First-principles data

hybrid DFT (HSE06) gives La2CuTiO6 (space group P21/c) a calculated band-gap energy of 3.00 eV.
r2SCAN+rVV10 predicts that MnVSe3F (space group C2/m) has a ΔHf of -1.32 eV atom⁻¹.